compound; symmetry; case; theory; remark; result
tetragonal Co2AlRu3Cu2; I4mm, No. 107; -; DFT-LDA; -; "density of states N(E) averaged over approximately E_F ± 0.4 eV 1.154 states/eV per atom; electron spin polarization in an energy window around E_F -11.24 %; maximum local spin moment 0.961 Bohr magnetons"
monoclinic Y2TeSeF2; C2/m, No. 12; -0.5% biaxial strain in the (010) plane; DFT-LDA; -; atomic volume 21 Å³ per atom
orthorhombic WMoRhPt; Pmmm, No. 47; -; DFT (PBEsol); -; "density of states N(E) averaged over approximately E_F ± 0.2 eV 0.691 states/eV per atom; mean magnitude of the group velocity on the Fermi surface 4.569 10⁵ m/s; Voigt–Reuss–Hill shear modulus 171.6 GPa; isotropic Young's modulus in the Voigt–Reuss–Hill (VRH) scheme 435.7 GPa; Poisson's ratio (Hill) 0.270; longitudinal wave speed c_L in a polycrystal 5.766 km/s"
monoclinic IO2F; Cc, No. 9; +3% biaxial strain in the (010) plane; rVV10; -; "unit cell dimension a 8.733 angstrom; b-axis lattice constant 5.376 angstrom; c 5.985 angstrom; D_calc 4.474 g/cm3; average nearest-neighbor distance 1.881 angstrom; minimum first-shell coordination distance d_min of O 1.789 angstrom"
SrLa2YRu; P4/mmm; -; DFT (PBEsol); -; "ab-plane ρ × λ 17.90 10⁻¹⁶ Ω m²; (ρλ)_c 22.14 10⁻¹⁶ Ω m²; Poisson's ratio (Hill) 0.305; longitudinal wave speed c_L in a polycrystal 3.559 km/s; transverse sound velocity v_t of the polycrystalline aggregate 1.884 km/s; elastic Debye temperature θ_D 193.2 K"
monoclinic In3GaPSb3; Pm, No. 6; -; SOGGA; -; atomic volume 30 Å³ per atom
monoclinic TiPt2S3Se3; Cm, No. 8; -; r2SCAN+D3(BJ); -; lowest zone-centre optic mode frequency (negative when imaginary) 42.86 cm^-1
trigonal In2AlP3; P-3m1, No. 164; -3% biaxial strain in the (0001) plane; HSE06 hybrid DFT; -; density of states N(E) averaged over approximately E_F ± 0.2 eV 0.356 states/eV per atom
Ga3B4As7; R3m; -; HSE06 hybrid DFT; -; computed electronic band gap 1.0 eV
orthorhombic Zr2Zn2Sn; Cmmm, No. 65; -; DFT (PBEsol); -; "density of states N(E) averaged over approximately E_F ± 0.2 eV 0.460 states/eV per atom; Voigt–Reuss–Hill shear modulus 60.10 GPa; isotropic Young's modulus in the Voigt–Reuss–Hill (VRH) scheme 153.7 GPa; direction-averaged ω_p 3.054 eV; mean ρ_0 × λ over crystal directions 21.86 10⁻¹⁶ Ω m²; Poisson's ratio (Hill) 0.279"
Pb2Mg2S3Se; Pmm2; -; r2SCAN+SOC; -; enthalpy of formation -0.9 eV/atom
MgYCu4; F-43m; -; DFT (PBEsol); -; lowest zone-centre optic mode frequency (negative when imaginary) 127.0 cm^-1
cubic ScCu4Au; F-43m, No. 216; -; r2SCAN meta-GGA; without LO-TO splitting; ω_max(Γ) 324 cm^-1
PtCu3; Pm-3m; +2.4% biaxial strain in the (001) plane; PBEsol+SOC; -; "density of states N(E) averaged over approximately E_F ± 0.2 eV 0.471 states/eV per atom; mean magnitude of the group velocity on the Fermi surface 5.429 10⁵ m/s; total energy per atom referenced to zero strain 6.243 meV per atom; avg. in-plane stress (+ = tension) 3.159 GPa"
HgPb2I4; C2/m; -; HSE06 hybrid DFT; -; electron effective mass m* 0.36 m_e
tetragonal AgHg2GaSe4; I-42m, No. 121; -; DFT-LDA; -; enthalpy of formation -0.3 eV/atom